Calculations on monoclinic (P21/c) ZrO2 with Sm on 12.5% of the cation sites and compensating vacancies on 3.12% of the O sites (stress-free, one quasi-random Zr28Sm4O62 cell) with HSE06 (remark: not checked against measurements) yield an average ion-clamped dielectric constant ε∞ of 4.40.